Simulation summary

r²SCAN+rVV10 run on hydroxylated m-HfO2(-111) slab with 2.3 singly coordinated and 2.3 bridge-bonded OH groups per nm² of surface, Cl atom (bonded to Al, and to Hf of the surface; accepting an H bond from O) of intact adsorbed AlMeCl2, adsorption density 0.76 nm⁻² (remark: a bond of the surface opens) finished: interatomic distance between bonded Cl and Al atoms = 2.36 Å, bond length between adsorbate Cl and surface Hf = 2.66 Å, H-bond distance as acceptor, measured to the H on the donor O = 2.25 Å, z − z(top heavy atom of the adsorbate-free surface) = 0.6 Å
r²SCAN+rVV10 run on a-InGaZnO4 (6.9 OH/nm²), Cl atom (in AlCl; bonded to Al; accepting an H bond from O) of the adsorbed product of the step O-H* + O-AlCl2* → (O)2AlCl* + HCl (earlier: AlCl3 monomer binds at O-H and loses Cl as HCl), adsorption density 0.86 nm⁻² (remark: one small patch, and a learned potential made the glass; the surface is metastable, as it has a lower form; the product may have lower forms) finished: interatomic distance between bonded Cl and Al atoms = 2.16 Å, H-bond distance as acceptor, measured to the H on the donor O = 2.31 Å, z − z(top heavy atom of the adsorbate-free surface) = 0.9 Å